Calculated properties

When orthorhombic Ta$_{2}$SnSe$_{4}$ (Imm2, no. 44) ((100)-plane biaxial strain: +3.6%, cell clamped out of plane) is calculated with DFT (r2SCAN), the theoretical VBM–CBM gap is 0.00 eV.